Calculated properties

Task: estimate the DFT-r2SCAN result for a MoN contact to 3C-SiC(001).
Answer: interfacial energy per unit area (γ_int) -0.87 J/m2

Task: estimate the DFT-r2SCAN result for an Yb contact to AlGaAs2(001).
Answer: interfacial energy per unit area (γ_int) -2.50 J/m2